First-principles data

| compound | space group | theory | result |
|---|---|---|---|
| CaPt$_3$In$_2$ | P6/mmm, hexagonal | DFT-r2SCAN | EFG tensor eigenvalue V$_{zz}$ for Pt -13.1 ×10²¹ V/m²; asymmetry parameter η of the Pt EFG tensor 0.30 |
| RhPtZn$_4$Ge$_2$ | P$\bar{6}$m2, hexagonal | DFT-r2SCAN | EFG tensor eigenvalue V$_{zz}$ for Pt 5.63 ×10²¹ V/m²; asymmetry parameter η of the Pt EFG tensor 0.00 |
| KNaIrF6 | P312 | DFT-r2SCAN | EFG tensor eigenvalue V$_{zz}$ for Ir 45.5 ×10²¹ V/m²; asymmetry parameter η of the Ir EFG tensor 0.00; magnitude of C$_Q$(Ir) 898 MHz; highest nuclear quadrupole resonance frequency of iridium 449 MHz |
| B19 TiAu martensite | - | DFT-r2SCAN | EFG tensor eigenvalue V$_{zz}$ for Au 14.8 ×10²¹ V/m²; asymmetry parameter η of the Au EFG tensor 0.14 |
| Mg3Au2Zn3 | Cmcm | DFT-r2SCAN | EFG tensor eigenvalue V$_{zz}$ for Au -15.1 ×10²¹ V/m²; asymmetry parameter η of the Au EFG tensor 0.99; magnitude of C$_Q$(Au) 200 MHz; highest nuclear quadrupole resonance frequency of gold 115 MHz |
| ordered Ba$_{0.5}$Sr$_{0.5}$Pt$_2$ | F$\bar{4}$3m, cubic | DFT-r2SCAN | EFG tensor eigenvalue V$_{zz}$ for Pt -27.3 ×10²¹ V/m²; asymmetry parameter η of the Pt EFG tensor 0.00 |
| YAuOTe | Cmme, orthorhombic | DFT-r2SCAN | EFG tensor eigenvalue V$_{zz}$ for Au -22.7 ×10²¹ V/m²; asymmetry parameter η of the Au EFG tensor 0.56; magnitude of C$_Q$(Au) 300 MHz; highest nuclear quadrupole resonance frequency of gold 158 MHz |
| Y$_2$RuIr$_3$Ga$_4$ | P$\bar{4}$m2, tetragonal | DFT-r2SCAN | EFG tensor eigenvalue V$_{zz}$ for Y -0.22 ×10²¹ V/m² |
| CsAuUTe3 | Cmcm | r2SCAN+rVV10 | EFG tensor eigenvalue V$_{zz}$ for Au -5.00 ×10²¹ V/m²; asymmetry parameter η of the Au EFG tensor 0.15 |
| Ba2AuIn4Ga3 | P-4m2 | DFT-r2SCAN | EFG tensor eigenvalue V$_{zz}$ for Au -10.8 ×10²¹ V/m²; asymmetry parameter η of the Au EFG tensor 0.00 |
| La$_6$PtBi$_2$ | P$\bar{6}$2m, hexagonal | r2SCAN+rVV10 | EFG tensor eigenvalue V$_{zz}$ for Pt 24.4 ×10²¹ V/m²; asymmetry parameter η of the Pt EFG tensor 0.10; asymmetry parameter η of the Bi EFG tensor 0.45 |
| Ba2Rh3IrO12 | R3m | DFT-r2SCAN | EFG tensor eigenvalue V$_{zz}$ for Ir -33.4 ×10²¹ V/m²; asymmetry parameter η of the Ir EFG tensor 0.01; magnitude of C$_Q$(Ir) 660 MHz; highest nuclear quadrupole resonance frequency of iridium 330 MHz |
| La4Ir2Pt | I-42d | DFT-r2SCAN | EFG tensor eigenvalue V$_{zz}$ for Ir -30.8 ×10²¹ V/m²; asymmetry parameter η of the Ir EFG tensor 0.25 |
| CaLaPtCu | Amm2, orthorhombic | DFT-r2SCAN | EFG tensor eigenvalue V$_{zz}$ for Pt 23.7 ×10²¹ V/m²; asymmetry parameter η of the Pt EFG tensor 0.62 |
| YRhIrGe$_2$ | P4/nmm, tetragonal | DFT-r2SCAN | EFG tensor eigenvalue V$_{zz}$ for Ir 7.65 ×10²¹ V/m²; asymmetry parameter η of the Ir EFG tensor 0.00 |
| BaPt$_2$Al$_9$ | I4$_1$/amd, tetragonal | DFT-r2SCAN | EFG tensor eigenvalue V$_{zz}$ for Pt 7.70 ×10²¹ V/m²; asymmetry parameter η of the Pt EFG tensor 0.87 |